Relaxed structures from a DFT study of interstitial K in Ge4Se3S (P-1)

They can include metastable forms and reference structures, such as a clean host or a free molecule. Learned potentials proposed many of the starting structures, and made any amorphous part.

A periodic cell (Ge32KS8Se24, charge +1), relaxed in r2SCAN+rVV10:
65
Lattice="-11.7588 0.0165 -0.0215 3.5389 -2.9523 -10.8487 -3.7098 -11.5476 0.0072" pbc="T T T"
Ge -4.724 -4.556 -10.217
Ge -5.961 -13.471 -9.571
Ge -0.893 -7.823 -9.576
Ge -6.892 -7.539 -9.624
Ge -3.441 -10.82 -9.531
Ge -11.692 -13.45 -9.413
Ge -9.3 -10.514 -9.418
Se -3.425 -8.342 -9.394
Se -0.823 -5.249 -9.38
Se -7.008 -5.051 -9.362
Ge 1.645 -4.855 -9.408
Se -2.429 -13.893 -9.265
Se -8.412 -13.78 -9.326
Se -5.983 -10.942 -9.255
Se -0.061 -10.904 -9.264
Se -9.4 -7.946 -9.257
S -3.478 -5.664 -7.799
S -2.991 -11.048 -7.14
Se -6.389 -7.896 -7.145
Se -1.76 -2.364 -7.118
S -8.898 -10.593 -6.98
Se -0.612 -8.063 -7.05
S -10.109 -5.125 -6.963
Ge -3.786 -7.789 -6.94
Ge -1.452 -4.948 -6.924
Se -7.783 -2.005 -6.865
Ge -0.622 -10.63 -6.785
Ge -6.434 -10.399 -6.761
K -5.369 -4.025 -6.84
Ge 0.734 -1.893 -6.806
Ge -9.872 -7.563 -6.723
Ge -9.062 -12.714 -5.991
Ge -8.143 -4.505 -5.864
Ge -12.858 -12.619 -4.381
Ge -4.333 -9.78 -4.174
Ge -2.014 -7.021 -4.231
Ge 0.215 -3.995 -4.184
Ge -10.291 -9.517 -4.149
Ge -7.881 -6.864 -4.15
Ge -3.08 -1.138 -4.114
S -7.865 -9.242 -3.856
Se -11.285 -6.499 -3.855
Se -5.393 -6.398 -3.873
S -9.115 -3.508 -3.883
Se -4.313 -12.313 -3.785
Se -10.305 -12.095 -3.847
S -1.954 -9.406 -3.782
Ge -5.527 -3.848 -3.832
S -3.125 -3.536 -3.786
Se -9.443 -0.69 -1.769
Se -4.869 -9.36 -1.695
Se -10.739 -9.338 -1.652
Se -2.458 -6.483 -1.72
Se -8.359 -6.419 -1.673
Se -11.824 -3.643 -1.686
Se -3.532 -0.608 -1.658
Ge -7.385 -9.609 -1.456
Se -5.974 -3.51 -1.462
Ge -13.259 -9.697 -1.389
Ge -4.932 -6.854 -1.361
Ge -2.578 -3.976 -1.402
Ge -10.868 -6.804 -1.321
Ge -8.492 -3.935 -1.345
Ge -0.141 -1.162 -1.179
Ge -5.975 -0.949 -1.249

A periodic cell (Ge32KS8Se24, charge -1), relaxed in r2SCAN+rVV10:
65
Lattice="-11.7588 0.0165 -0.0215 3.5389 -2.9523 -10.8487 -3.7098 -11.5476 0.0072" pbc="T T T"
Ge -5.959 -13.366 -9.572
Ge -1.051 -7.668 -9.562
Ge -6.864 -7.631 -9.599
Ge 1.347 -4.839 -9.613
Ge -4.568 -4.739 -9.563
Ge -11.711 -13.491 -9.527
Se -0.006 -10.925 -9.455
Ge -9.206 -10.586 -9.507
Ge -3.443 -10.575 -9.503
Se -9.385 -8.045 -9.374
Se -7.045 -5.111 -9.389
Se -2.494 -13.842 -9.336
Se -1.178 -5.147 -9.264
Se -8.44 -13.723 -9.168
Se -5.979 -10.848 -9.21
Se -3.507 -8.09 -9.09
S -9.924 -5.203 -7.277
S -2.89 -10.98 -7.19
S -4.075 -5.137 -7.15
S -8.893 -10.854 -7.071
Ge -12.181 -10.471 -7.095
Se -0.564 -7.982 -7.089
Se -1.773 -2.215 -7.084
Se -6.537 -7.925 -7.046
Se -7.695 -2.148 -7.017
Ge -9.786 -7.593 -6.87
Ge 0.744 -1.885 -6.919
Ge -1.707 -4.751 -6.79
Ge -7.557 -4.718 -6.831
Ge -8.865 -13.276 -6.679
Ge -6.501 -10.463 -6.707
Ge -4.049 -7.495 -6.62
K -13.216 -11.792 -4.611
Ge -11.063 -4.08 -4.49
S -8.66 -4.394 -4.387
Ge -2.153 -6.726 -4.159
Ge -7.009 -12.55 -4.101
Ge -10.175 -9.925 -4.112
Ge -4.582 -9.574 -4.084
Ge -8.053 -6.77 -4.094
Ge -5.481 -3.861 -4.089
Se -11.364 -6.586 -3.949
Se -5.483 -6.427 -3.882
S -3.077 -3.456 -3.87
Se -4.469 -12.118 -3.846
S -7.853 -9.586 -3.806
S -2.196 -9.086 -3.766
Se -10.283 -12.486 -3.73
Ge -9.028 -2.62 -2.918
Se -11.645 -3.505 -1.918
Se -10.827 -9.318 -1.664
Se -2.559 -6.285 -1.674
Se -4.995 -9.284 -1.611
Se -8.384 -6.394 -1.601
Ge -2.473 -3.768 -1.565
Se -3.548 -0.7 -1.575
Ge -7.516 -9.705 -1.458
Se -5.812 -3.631 -1.523
Se -13.328 -11.831 -1.433
Ge -13.379 -9.373 -1.421
Ge -10.884 -6.783 -1.435
Ge -5.074 -6.708 -1.386
Ge -0.236 -0.996 -1.371
Ge -6.028 -1.083 -1.288
Ge -8.251 -3.89 -0.86

A periodic cell (Ge32KS8Se24, charge +1), relaxed in HSE06:
65
Lattice="-11.7588 0.0165 -0.0215 3.5389 -2.9523 -10.8487 -3.7098 -11.5476 0.0072" pbc="T T T"
Ge -4.727 -4.553 -10.211
Ge -5.95 -13.466 -9.567
Ge -0.892 -7.816 -9.574
Ge -6.899 -7.544 -9.616
Ge -3.446 -10.81 -9.53
Ge -11.692 -13.442 -9.405
Ge -9.308 -10.513 -9.415
Se -3.417 -8.33 -9.393
Se -0.825 -5.247 -9.377
Se -7.007 -5.055 -9.394
Ge 1.637 -4.847 -9.411
Se -2.421 -13.886 -9.255
Se -8.405 -13.776 -9.347
Se -5.99 -10.946 -9.254
Se -0.068 -10.9 -9.261
Se -9.404 -7.952 -9.253
S -3.475 -5.66 -7.813
S -2.988 -11.041 -7.148
Se -0.624 -8.051 -7.055
Se -6.394 -7.902 -7.142
Se -1.762 -2.361 -7.112
S -8.901 -10.583 -6.98
S -10.122 -5.123 -6.968
Ge -3.791 -7.782 -6.948
Ge -1.453 -4.946 -6.93
K -5.373 -4.028 -6.861
Se -7.803 -2.004 -6.856
Ge -0.624 -10.617 -6.793
Ge -6.443 -10.395 -6.776
Ge 0.725 -1.882 -6.812
Ge -9.881 -7.554 -6.736
Ge -9.076 -12.708 -6.011
Ge -8.152 -4.5 -5.877
Ge -12.847 -12.622 -4.378
Ge -4.322 -9.781 -4.161
Ge -2.008 -7.027 -4.224
Ge 0.221 -4.003 -4.18
Ge -10.282 -9.517 -4.145
Ge -7.876 -6.882 -4.139
Ge -3.07 -1.145 -4.105
Se -11.278 -6.508 -3.856
S -9.117 -3.509 -3.885
Se -4.304 -12.317 -3.79
Se -10.299 -12.092 -3.844
S -1.948 -9.405 -3.772
S -7.864 -9.252 -3.847
Se -5.398 -6.391 -3.842
Ge -5.514 -3.846 -3.811
S -3.119 -3.532 -3.759
Se -9.441 -0.69 -1.775
Se -4.872 -9.374 -1.69
Se -10.743 -9.344 -1.657
Se -2.456 -6.483 -1.722
Se -8.356 -6.425 -1.676
Se -11.824 -3.642 -1.688
Se -3.525 -0.61 -1.661
Ge -7.388 -9.614 -1.451
Ge -13.259 -9.703 -1.395
Ge -4.929 -6.868 -1.353
Ge -2.574 -3.976 -1.39
Se -5.977 -3.525 -1.442
Ge -10.863 -6.811 -1.327
Ge -8.501 -3.948 -1.35
Ge -5.963 -0.958 -1.253
Ge -0.135 -1.158 -1.207

A periodic cell (Ge32KS8Se24, charge -1), relaxed in HSE06:
65
Lattice="-11.7588 0.0165 -0.0215 3.5389 -2.9523 -10.8487 -3.7098 -11.5476 0.0072" pbc="T T T"
Ge -5.975 -13.363 -9.579
Ge -6.874 -7.64 -9.59
Ge -1.057 -7.647 -9.575
Ge 1.346 -4.823 -9.611
Ge -4.567 -4.722 -9.558
Ge -11.72 -13.479 -9.549
Se -0.009 -10.911 -9.47
Ge -9.211 -10.573 -9.507
Ge -3.441 -10.57 -9.512
Se -2.499 -13.829 -9.351
Se -9.394 -8.036 -9.368
Se -7.042 -5.118 -9.391
Se -1.176 -5.125 -9.275
Se -8.453 -13.718 -9.171
Se -5.978 -10.846 -9.212
Se -3.507 -8.085 -9.097
S -9.926 -5.185 -7.281
S -2.883 -10.989 -7.213
S -4.08 -5.144 -7.161
S -8.905 -10.855 -7.087
Ge -0.432 -10.468 -7.094
Se -0.574 -7.964 -7.108
Se -1.773 -2.2 -7.102
Se -7.692 -2.148 -7.05
Se -6.545 -7.923 -7.048
Ge -2.97 -13.428 -6.932
Ge -9.798 -7.572 -6.877
Ge -7.561 -4.71 -6.856
Ge -1.722 -4.741 -6.811
Ge -8.874 -13.268 -6.691
Ge -6.521 -10.462 -6.725
Ge -4.058 -7.497 -6.634
K -13.196 -11.779 -4.593
Ge -11.066 -4.109 -4.476
S -8.662 -4.411 -4.386
Ge -7.003 -12.558 -4.082
Ge -10.141 -9.93 -4.095
Ge -4.594 -9.582 -4.062
Ge -8.045 -6.784 -4.093
Ge -2.147 -6.741 -4.144
Ge -5.483 -3.867 -4.072
Se -11.358 -6.599 -3.937
Se -5.474 -6.43 -3.88
S -3.089 -3.458 -3.854
Se -4.469 -12.119 -3.822
S -7.827 -9.596 -3.788
Se -10.237 -12.483 -3.736
S -2.224 -9.087 -3.716
Ge -9.025 -2.642 -2.912
Se -11.637 -3.506 -1.922
Se -10.821 -9.327 -1.657
Se -2.552 -6.288 -1.673
Se -4.997 -9.279 -1.6
Se -8.374 -6.401 -1.604
Ge -2.471 -3.772 -1.557
Se -3.541 -0.717 -1.569
Ge -7.51 -9.725 -1.451
Se -5.818 -3.628 -1.521
Se -13.324 -11.837 -1.403
Ge -13.379 -9.379 -1.386
Ge -10.873 -6.793 -1.431
Ge -5.065 -6.713 -1.39
Ge -0.231 -0.996 -1.355
Ge -6.022 -1.085 -1.299
Ge -8.254 -3.919 -0.864

A periodic cell (Ge32KS8Se24, charge +1), relaxed in DD-RSH-CAM:
65
Lattice="-11.7588 0.0165 -0.0215 3.5389 -2.9523 -10.8487 -3.7098 -11.5476 0.0072" pbc="T T T"
Ge -4.731 -4.553 -10.219
Ge -5.952 -13.464 -9.571
Ge -0.893 -7.82 -9.584
Ge -6.902 -7.546 -9.623
Ge -3.442 -10.813 -9.534
Ge -11.692 -13.441 -9.418
Ge -9.305 -10.516 -9.421
Se -3.419 -8.33 -9.391
Se -0.824 -5.25 -9.377
Se -7.015 -5.053 -9.393
Ge 1.641 -4.851 -9.414
Se -2.424 -13.886 -9.258
Se -8.409 -13.772 -9.348
Se -5.99 -10.943 -9.254
Se -0.069 -10.897 -9.265
Se -9.409 -7.95 -9.254
S -3.471 -5.662 -7.814
S -2.99 -11.04 -7.144
Se -0.628 -8.05 -7.054
Se -6.395 -7.897 -7.14
Se -1.766 -2.361 -7.108
S -8.9 -10.583 -6.979
S -10.123 -5.124 -6.964
Ge -3.789 -7.78 -6.938
Ge -1.449 -4.948 -6.922
K -5.375 -4.029 -6.872
Se -7.802 -2.001 -6.862
Ge -0.624 -10.62 -6.787
Ge -6.444 -10.393 -6.766
Ge 0.726 -1.881 -6.806
Ge -9.881 -7.555 -6.725
Ge -9.07 -12.71 -6.001
Ge -8.151 -4.501 -5.867
Ge -12.849 -12.624 -4.392
Ge -4.321 -9.782 -4.169
Ge -10.283 -9.517 -4.151
Ge -2.007 -7.028 -4.235
Ge 0.218 -4.003 -4.189
Ge -7.874 -6.885 -4.148
Ge -3.068 -1.145 -4.112
S -7.863 -9.255 -3.853
Se -11.271 -6.51 -3.856
S -9.121 -3.509 -3.881
Se -4.299 -12.321 -3.791
Se -10.299 -12.094 -3.837
S -1.947 -9.407 -3.776
Se -5.393 -6.394 -3.847
Ge -5.515 -3.846 -3.812
S -3.117 -3.532 -3.766
Se -9.439 -0.692 -1.777
Se -4.872 -9.374 -1.69
Se -10.742 -9.345 -1.653
Se -2.456 -6.481 -1.723
Se -8.353 -6.425 -1.677
Se -11.82 -3.643 -1.686
Se -3.525 -0.608 -1.662
Ge -13.262 -9.701 -1.391
Ge -7.392 -9.61 -1.448
Ge -2.575 -3.972 -1.388
Se -5.974 -3.522 -1.439
Ge -4.93 -6.866 -1.346
Ge -10.863 -6.81 -1.316
Ge -8.502 -3.945 -1.339
Ge -0.136 -1.157 -1.194
Ge -5.963 -0.954 -1.236

A periodic cell (Ge32KS8Se24, charge -1), relaxed in DD-RSH-CAM:
65
Lattice="-11.7588 0.0165 -0.0215 3.5389 -2.9523 -10.8487 -3.7098 -11.5476 0.0072" pbc="T T T"
Ge -11.722 -13.482 -9.553
Ge -5.978 -13.363 -9.589
Ge -6.877 -7.641 -9.598
Ge -1.057 -7.646 -9.584
Ge 1.349 -4.825 -9.616
Ge -4.567 -4.725 -9.561
Se -0.009 -10.91 -9.475
Ge -9.207 -10.58 -9.511
Ge -3.438 -10.574 -9.518
Se -2.504 -13.828 -9.353
Se -9.399 -8.038 -9.371
Se -7.047 -5.116 -9.391
Se -1.177 -5.122 -9.276
Se -8.458 -13.719 -9.169
Se -5.98 -10.843 -9.213
Se -3.51 -8.085 -9.097
S -9.924 -5.185 -7.277
S -2.88 -10.985 -7.21
S -4.079 -5.142 -7.158
S -8.908 -10.853 -7.08
Ge -0.428 -10.466 -7.093
Se -0.578 -7.958 -7.107
Se -1.777 -2.198 -7.102
Se -6.552 -7.919 -7.047
Se -7.7 -2.141 -7.046
Ge -2.97 -13.427 -6.926
Ge -9.797 -7.573 -6.867
Ge -7.559 -4.705 -6.847
Ge -1.72 -4.742 -6.802
Ge -8.877 -13.267 -6.678
Ge -6.523 -10.461 -6.716
Ge -4.062 -7.494 -6.621
K -13.196 -11.774 -4.592
Ge -11.059 -4.095 -4.487
S -8.65 -4.411 -4.385
Ge -2.146 -6.74 -4.154
Ge -7.005 -12.558 -4.093
Ge -10.137 -9.928 -4.107
Ge -4.595 -9.581 -4.069
Ge -8.046 -6.791 -4.102
Ge -5.483 -3.87 -4.086
Se -11.353 -6.597 -3.939
Se -5.471 -6.437 -3.883
S -3.089 -3.458 -3.859
Se -4.467 -12.122 -3.824
S -7.821 -9.593 -3.793
Se -10.242 -12.488 -3.738
S -2.225 -9.087 -3.721
Ge -9.033 -2.642 -2.906
Se -11.645 -3.508 -1.923
Se -10.817 -9.33 -1.658
Se -2.55 -6.288 -1.674
Se -4.995 -9.281 -1.598
Se -8.366 -6.411 -1.603
Ge -2.479 -3.77 -1.552
Se -3.538 -0.718 -1.571
Se -5.815 -3.631 -1.519
Se -13.316 -11.842 -1.405
Ge -7.51 -9.723 -1.448
Ge -13.378 -9.378 -1.387
Ge -10.869 -6.792 -1.424
Ge -5.064 -6.713 -1.381
Ge -6.021 -1.085 -1.29
Ge -0.231 -0.998 -1.349
Ge -8.25 -3.93 -0.846
